Compound	Symmetry	System	Functional	Remark	Result
amorphous gallium-zinc oxide (1:2 Ga:Zn)	-	random atom, defects: none	r²SCAN ΔSCF	not checked against measurements; a learned potential made the glass	mean O 1s binding energy of the 6 sites bound to 4 Zn minus that of all O atoms in the defect-free film -0.10 eV; mean Zn 2p core-level binding-energy shift over 14 sites (relative to the Zn mean in the defect-free film) 0.11 eV; Zn 2p binding energy minus its mean over Zn atoms in the defect-free film, lowest of 14 sites -0.57 eV; Eb(Zn 2p, highest of 14 sites) − Eb(Zn 2p, defect-free film mean) 0.56 eV; intersite spread in the chemical shift of the Zn 2p photoelectron binding energy (1σ, 14 sites) 0.28 eV; mean Zn 2p binding energy of the 9 sites bound to 4 O minus that of all Zn atoms in the defect-free film 0.09 eV
4H-SiC/SiO2 heterostructure formed on the polar faces	-	O atom (bonded to 2 Si at 1.62 to 1.65 Å with an angle of 122°; 2.3 Å from the defect's centre; 3.0 Å into the amorphous SiO2 from the interface at the Si face (0001) of 4H-SiC) at a Si dangling bond (backed by three O) with added Cl (charge 0; 5.0 Å into the amorphous SiO2 from the interface at the Si face (0001) of 4H-SiC) in a stack	r²SCAN ΔSCF on HSE06 geometries	atoms' shifts narrowly missed their lab check; one small model of the interface	O 1s BE shift vs. the same atom without the defect 0.22 eV
all-amorphous Al2O3-on-SiO2 stack	-	O atom (bonded to 1 Si at 1.60 Å and 1 Al at 1.74 Å with an angle of 134°; 2.5 Å from the defect's centre; 1.2 Å into the amorphous SiO2 from the interface) at an O vacancy with added H (charge +1; 1.1 Å into the amorphous Al2O3 from the interface) in a stack	HSE06 ΔSCF	atoms' shifts narrowly missed their lab check; one small model of the interface	O 1s BE shift vs. the same atom without the defect 0.73 eV
amorphous Al2O3 on amorphous InGaZn4O7	-	O atom (bonded to 3 Al at 1.80 to 1.83 Å; 4.6 Å from the defect's centre; 0.2 Å into the amorphous Al2O3 from the interface) at an O vacancy (charge 0; 2.2 Å into the amorphous InGaZn4O7 from the interface) in a stack	PBEsol ΔSCF on HSE06 geometries	atoms' shifts narrowly missed their lab check; one small model of the interface	O 1s core-level shift with respect to the mean binding energy in the interior of a-Al2O3 without the defect 0.97 eV; initial-state (IS) core-level shift ΔEIS of O 1s, with the mean binding energy inside the defect-free amorphous Al2O3 taken as zero 1.03 eV; ΔBE(O 1s), final-state component, w.r.t. avg. BE inside defect-free a-Al2O3 -0.06 eV
amorphous InGaZnO_x (In/Ga/Zn molar ratio 1/4/1)	-	O atom (neighbours Ga at 1.85 Å (which has 4 O), Ga at 1.90 Å (5 O), In at 2.12 Å (6 O); 3.77 Å from the defect) at an O vacancy (charge +2; the missing O was bonded to 2 Ga and 1 Zn; nearest metals Zn at 2.0 Å, Ga at 2.4 Å, Ga at 3.0 Å, Zn at 3.5 Å and In at 3.6 Å)	LAK ΔSCF on r²SCAN geometries	not checked against measurements; a learned potential made the glass; without the cell's charged background, about 0.2 eV higher per unit of positive charge	ΔBE(O 1s) relative to the O mean in the defect-free film -0.48 eV
amorphous form of InGaZnO4	-	O atom (neighbours In at 2.07 Å (which has 5 O), Zn at 2.08 Å (4 O), In at 2.12 Å (5 O); 2.0 Å from the defect) at an O vacancy with one H 3.5 Å away (charge -1; as H on metal; the missing O was bonded to 3 In and 1 Zn; the metals nearest to the vacant site are Zn at 1.5 Å, Zn at 1.7 Å, Zn at 1.8 Å, Zn at 2.4 Å and Zn at 3.2 Å)	r²SCAN ΔSCF	not checked against measurements; a learned potential made the glass; metals trap two of the electrons, and in HSE06 such forms are almost never as stable as charge +1; includes a lasting rearrangement of the glass; without the cell's charged background, about 0.2 eV higher per unit of positive charge	ΔBE(O 1s) relative to the O mean in the defect-free film -1.22 eV
Hf0.5Zr0.5O2/SiO2 on Si(001)	-	O atom (bonded to 1 Si at 1.63 Å and 1 Hf at 1.97 Å with an angle of 142°; 0.8 Å from the defect's centre; 0.8 Å into the amorphous SiO2 from the SiO2/Hf0.5Zr0.5O2 interface nearest the channel's lower face) at an O vacancy (charge 0; 0.8 Å into the amorphous SiO2 from the SiO2/Hf0.5Zr0.5O2 interface nearest the channel's lower face) in a stack	r²SCAN ΔSCF on HSE06 geometries	atoms' shifts narrowly missed their lab check; one small model of the interface; atoms move off their sites	O 1s BE shift vs. the same atom without the defect -1.55 eV
ordered Hf0.5Zr0.5O2	Pc	scandium–scandium defect pair (Sc_Hf–Sc_Hf), polar orthorhombic phase, Hf and Zr in alternate (001) planes, charge 0, atom: O with 1 O at 1.49 Å, 2 Sc at 2.19 to 2.26 Å and 1 Zr at 2.36 Å, 2.2 Å from the defect	HSE06 ΔSCF on r²SCAN geometries	such values missed their lab check	O 1s core-level shift relative to the same site in the perfect crystal 2.70 eV; O 1s core-level binding energy shift relative to the average over O sites in the perfect crystal 2.46 eV
amorphous InGaZnO_x (In/Ga/Zn molar ratio 1/3/6)	-	O atom (neighbours Ga at 1.81 Å (which has 4 O), Zn at 1.92 Å (4 O), Zn at 1.97 Å (4 O)), defect-free, melt-quenched sample 8	HSE06 ΔSCF on r²SCAN geometries	not checked against measurements; a learned potential made the glass	ΔBE(O 1s) relative to the O mean in the defect-free film -0.14 eV
amorphous gallium-zinc oxide (2:1 Ga:Zn)	-	O atom (neighbours Ga at 1.82 Å (which has 4 O), Ga at 1.92 Å (5 O), Ga at 1.94 Å (4 O); 2.7 Å from the defect) at an O vacancy (charge 0; the missing O was bonded to 2 Ga and 1 Zn; nearest metals Zn at 1.5 Å, Ga at 1.6 Å, Ga at 1.8 Å, Ga at 3.1 Å and Ga at 3.3 Å)	HSE06 ΔSCF on r²SCAN geometries	not checked against measurements; a learned potential made the glass	ΔBE(O 1s) relative to the O mean in the defect-free film -0.08 eV
hexagonal La2O3	P-3m1	Ge on La's site next to Y on La's site, charge +1, atom: O with 1 Ge at 1.81 Å, 1 Y at 2.28 Å and 2 La at 2.48 to 2.49 Å, 1.8 Å from the defect	r²SCAN ΔSCF	such values missed their lab check	O 1s core-level shift relative to the same site in the perfect crystal 1.34 eV; O 1s core-level binding energy shift relative to the average over O sites in the perfect crystal 1.48 eV; initial-state component of the oxygen 1s XPS chemical shift, referenced to the same crystallographic site in the defect-free host 0.92 eV; screening contribution to the O 1s binding-energy shift with respect to the corresponding site in the pristine crystal 0.42 eV
hydroxylated α-cristobalite SiO2(101) (single silanols, 4.9 OH/nm²)	-	O atom (in Cl2HO3Si; bonded to O and Si) of the adsorbed product of the step O-SiHCl2* + O3 → O-SiCl2(OOOH)* (earlier: SiHCl3 binds at O-H and loses Cl as HCl), 0.61 nm⁻² coverage	HSE06 ΔSCF on r²SCAN+rVV10 geometries	not checked against measurements; the product may have lower forms	O 1s binding energy minus that of O bonded to O in gaseous O3 -2.71 eV
amorphous In-Ga oxide (In:Ga = 2:1)	-	O atom (of a hydroxyl; neighbours Ga at 1.98 Å (which has 5 O), In at 2.11 Å (6 O), In at 2.22 Å (6 O); H at 1.004 and 2.26 Å; 1.0 Å from the defect) at two interstitial H from a split H2 (charge 0; as one H on metal and a hydroxyl; the metals nearest to either H are In at 1.7 Å, Ga at 2.5 Å, In at 2.7 Å, In at 2.8 Å and In at 3.0 Å)	LAK ΔSCF on r²SCAN geometries	a learned potential made the glass	ΔBE(O 1s) relative to the O mean in the defect-free film 1.92 eV
SiO2 on Si(001)	-	O atom (bonded to 2 Si at 1.61 to 1.63 Å with an angle of 147°; 3.1 Å from the defect's centre; 1.0 Å into the Si from the interface) at a Si dangling bond (backed by three Si, a model of the Pb1 centre) with B in place of the Si (charge 0; 1.1 Å into the Si from the interface) in a stack	HSE06 ΔSCF	atoms' shifts narrowly missed their lab check; one small model of the interface; includes this model's interface dipole	O 1s core-level shift with respect to the mean binding energy in the interior of a-SiO2 without the defect -1.63 eV
monoclinic HfO2(010) between TiN(001) electrodes	-	O atom (bonded to 2 Hf at 2.01 to 2.04 Å and 1 Ti at 2.14 Å; 3.0 Å from the defect's centre; 2.1 Å into the monoclinic HfO2(010) from the electrode's outer plane) at Al on Hf's site (3.3 Å into the monoclinic HfO2(010) from the electrode's outer plane) in a stack	r²SCAN ΔSCF	atoms' shifts narrowly missed their lab check; one small model of the interface; the stack has a lower, rebuilt form	O 1s BE shift vs. the same atom without the defect -0.74 eV
amorphous gallium-zinc oxide (1:5 Ga:Zn)	-	O atom (neighbours Ga at 1.83 Å (which has 4 O), Zn at 1.92 Å (4 O), Zn at 2.03 Å (4 O), Zn at 2.14 Å (3 O); 2.46 Å from the defect) at an O vacancy (charge 0; the missing O was bonded to 1 Ga and 2 Zn; nearest metals Zn at 1.6 Å, Zn at 1.6 Å, Ga at 2.4 Å, Zn at 2.7 Å and Zn at 2.8 Å)	LAK ΔSCF on r²SCAN geometries	not checked against measurements; a learned potential made the glass	ΔBE(O 1s) relative to the O mean in the defect-free film 0.59 eV
monoclinic HfO2(001) between Ti3AlC(001) electrodes	-	O atom (bonded to 3 Hf at 2.01 to 2.12 Å; 2.9 Å from the defect's centre; 3.4 Å into the monoclinic HfO2(001) from the electrode's outer plane) at N on O's site (1.7 Å into the monoclinic HfO2(001) from the electrode's outer plane) in a stack	r²SCAN ΔSCF	atoms' shifts narrowly missed their lab check; one small model of the interface; atoms move off their sites; the stack's own moments are left out; the shift's zero is unsure by a few tenths of an eV	ΔBE(O 1s) vs. the defect-free m-HfO2(001) mean at 3–5.5 Å from the metal -0.58 eV
amorphous SiO2 on amorphous InGaZnO4	-	O atom (bonded to 1 Ga at 1.89 Å, 1 Zn at 2.07 Å and 1 In at 2.07 Å; 2.8 Å from the defect's centre; 2.5 Å into the amorphous InGaZnO4 from the interface) at an O vacancy with added N (charge -1; at the interface) in a stack	PBEsol ΔSCF on HSE06 geometries	atoms' shifts narrowly missed their lab check; one small model of the interface; includes a wider rearrangement of the stack	O 1s BE shift vs. the same atom without the defect -0.41 eV; initial-state contribution to the O 1s core-level shift relative to the same atom without the defect -0.27 eV; final-state (screening) contribution to the O 1s binding energy shift relative to the same atom in the defect-free structure -0.14 eV
bare Cu(111)	-	O atom (in C11H10Co2O5; bonded to C; O-C 1.14 Å) of the adsorbed product of the step CCTBA → CO* + C11H10Co2O5* (CCTBA dissociates at its Co-C bond), coverage 1.14 per nm²	RPBE ΔSCF on r²SCAN+rVV10 geometries	not checked against measurements; the product may have lower forms; a charge-transfer final state, so the main line may lie higher	ΔEB(O 1s) + Φ(adsorbate-free surface), relative to gaseous Co2(CO)6(HC≡CtBu), O bonded to C -1.66 eV
amorphous indium-zinc oxide (1:5 In:Zn)	-	O atom (neighbours Zn at 1.94 Å (which has 4 O), Zn at 1.95 Å (4 O), Zn at 2.02 Å (4 O), In at 2.23 Å (6 O); 3.99 Å from the defect) at an O vacancy (charge 0; the missing O was bonded to 2 In and 2 Zn; nearest metals In at 1.2 Å, Zn at 2.0 Å, In at 2.5 Å, Zn at 2.7 Å and Zn at 3.6 Å)	r²SCAN ΔSCF	not checked against measurements; a learned potential made the glass	ΔBE(O 1s) relative to the O mean in the defect-free film -0.19 eV
amorphous InGaZnO_x (In/Ga/Zn molar ratio 1/2/1)	-	O atom (of a hydroxyl; neighbours Ga at 1.87 Å (which has 4 O), Zn at 2.10 Å (5 O); H at 0.985 Å; 0.98 Å from the defect) at interstitial H (charge +1; as a hydroxyl; nearest metals Ga at 2.4 Å, Ga at 2.8 Å, Ga at 2.8 Å, Zn at 2.8 Å and Ga at 2.9 Å)	LAK ΔSCF on r²SCAN geometries	a learned potential made the glass; includes a lasting rearrangement of the glass; without the cell's charged background, about 0.2 eV higher per unit of positive charge	ΔBE(O 1s) relative to the O mean in the defect-free film 1.29 eV
monoclinic zirconium dioxide	-	carbon–tantalum defect pair (C_O–Ta_Zr), charge -1, on the O site with 4 Zr at 2.15 to 2.27 Å, atom: O with 2 Zr at 2.03 to 2.05 Å and 1 Ta at 2.24 Å, 2.2 Å from the defect	r²SCAN ΔSCF	such values missed their lab check	O 1s core-level shift relative to the same site in the perfect crystal -0.27 eV; O 1s core-level binding energy shift relative to the average over O sites in the perfect crystal -0.49 eV; initial-state component of the oxygen 1s XPS chemical shift, referenced to the same crystallographic site in the defect-free host -0.19 eV; screening contribution to the O 1s binding-energy shift with respect to the corresponding site in the pristine crystal -0.08 eV
hydroxyl-covered monoclinic HfO2(001) with a bridging OH density of 7.6 × 10¹⁴ cm⁻²	-	O atom (bonded to Mo; accepting an H bond from O) of intact adsorbed MoO2Cl2, 0.95 nm⁻² coverage	r²SCAN ΔSCF on r²SCAN+rVV10 geometries	not checked against measurements	O 1s core-level shift (CLS) from the line of O bound to Mo in gas-phase MoO2Cl2 -1.85 eV; initial-state contribution to the O 1s core-level shift relative to O bonded to Mo in gas-phase MoO2Cl2 -0.36 eV; final-state term of ΔBE(O 1s) vs. gas-phase MoO2Cl2 (reference O bonded to Mo) -1.49 eV
amorphous indium-gallium oxide (1:1 In:Ga)	-	O atom (neighbours Ga at 1.86 Å (which has 4 O), In at 2.12 Å (5 O), In at 2.14 Å (5 O); 2.19 Å from the defect) at an O vacancy (charge +2; the missing O was bonded to 1 In and 2 Ga; nearest metals Ga at 1.8 Å, Ga at 2.3 Å, In at 2.5 Å, In at 3.1 Å and In at 3.4 Å)	HSE06 ΔSCF on r²SCAN geometries	not checked against measurements; a learned potential made the glass; without the cell's charged background, about 0.2 eV higher per unit of positive charge	ΔBE(O 1s) relative to the O mean in the defect-free film 0.43 eV
Si0.5Ge0.5(001)/SiO2 heterostructure with the Si0.5Ge0.5 epitaxially strained to Si	-	O atom (bonded to 2 Si at 1.62 Å with an angle of 128°; 2.5 Å from the defect's centre; 3.6 Å into the amorphous SiO2 from the interface) at interstitial H (charge 0; spin moment 1 μB; 1.8 Å into the amorphous SiO2 from the interface) in a stack	HSE06 ΔSCF	atoms' shifts narrowly missed their lab check; one small model of the interface; the alloy is an ordered stand-in; the mean of any spin-split line	O 1s BE shift vs. the same atom without the defect 0.07 eV
SiO2 on (001)-oriented Ge	-	O atom (bonded to 1 P at 1.61 Å and 1 Si at 1.64 Å with an angle of 140°; bonded to the added P; 0.8 Å into the amorphous SiO2 from the interface) at a Ge dangling bond (backed by two Ge and one O) with P in place of the Ge (charge 0; 0.6 Å into the Ge from the interface) in a stack	HSE06 ΔSCF	atoms' shifts narrowly missed their lab check; one small model of the interface	O 1s core-level shift with respect to the mean binding energy in the interior of a-SiO2 without the defect -0.40 eV
amorphous InGaZnO_x (In/Ga/Zn molar ratio 2/3/1)	-	O atom (of a hydroxyl; neighbours Ga at 1.93 Å (which has 4 O), Ga at 2.17 Å (5 O); H at 0.971 Å; 0.97 Å from the defect) at interstitial H (charge +1; as a hydroxyl; nearest metals Ga at 2.4 Å, Ga at 2.7 Å, Ga at 2.7 Å, Ga at 3.4 Å and In at 3.5 Å)	LAK ΔSCF on r²SCAN geometries	a learned potential made the glass; without the cell's charged background, about 0.2 eV higher per unit of positive charge	ΔBE(O 1s) relative to the O mean in the defect-free film 2.27 eV
all-amorphous HfO2-on-Al2O3 stack	-	O atom (bonded to 4 Hf at 2.13 to 2.30 Å; 3.4 Å from the defect's centre; 1.4 Å into the amorphous HfO2 from the interface) at interstitial H (charge +1; 1.9 Å into the amorphous HfO2 from the interface) in a stack	r²SCAN ΔSCF on HSE06 geometries	atoms' shifts narrowly missed their lab check; one small model of the interface; includes a wider rearrangement of the stack	O 1s core-level shift with respect to the mean binding energy in the interior of a-HfO2 without the defect 0.89 eV
quartz-type germania	-	fluorine–vacancy defect pair (F_O–Va_Ge), charge -1, atom: O with 1 O at 1.48 Å and 1 Ge at 1.82 Å, part of the defect	PBEsol ΔSCF on r²SCAN geometries	such values missed their lab check; less sure, as charge may have moved towards the hole	change in oxygen 1s binding energy from its perfect-crystal value 0.64 eV
clean Ir(111)	-	O atom (bonded to C; O-C 1.18 Å; one of 4 alike) of intact adsorbed dicobalt hexacarbonyl tert-butylacetylene, 0.63 nm⁻² coverage	PBEsol ΔSCF on r²SCAN+rVV10 geometries	not checked against measurements; partly dissociated, with a bond stretched by over 18%; at best metastable, as a reacted form is lower	ΔEB(O 1s) + Φ(adsorbate-free surface), relative to gaseous Co2(CO)6(HC≡CtBu), O bonded to C -2.87 eV
pristine In0.5Ga0.5As (110) facet	-	O atom (bonded to C, and to Ga of the surface) of intact adsorbed HCOOH, 0.69 nm⁻² coverage	HSE06 ΔSCF on r²SCAN+rVV10 geometries	not checked against measurements; the alloy is an ordered stand-in; less sure, as electrons probably drifted into a level that the hole pulls down	O 1s core-level shift (CLS) from the line of O bound to C in gas-phase HCOOH -1.01 eV
amorphous InGaZnO_x (In/Ga/Zn molar ratio 2/1/3)	-	O atom (of a hydroxyl; neighbours In at 2.16 Å (which has 6 O), Zn at 2.21 Å (5 O), In at 2.27 Å (6 O); H at 0.993 Å; 0.99 Å from the defect) at interstitial H (charge -1; as a hydroxyl; nearest metals Zn at 2.4 Å, Ga at 2.4 Å, In at 2.6 Å, In at 2.8 Å and Zn at 3.0 Å)	LAK ΔSCF on r²SCAN geometries	a learned potential made the glass; metals trap two of the electrons, and in HSE06 such forms are almost never as stable as charge +1; without the cell's charged background, about 0.2 eV higher per unit of positive charge	ΔBE(O 1s) relative to the O mean in the defect-free film 1.13 eV